Calculated properties

## ordered Hf₀.₂₅Zr₀.₇₅Mn₂ in P3m1, No. 156
PBEsol results
magnetization M: 0.3 Bohr magnetons per atom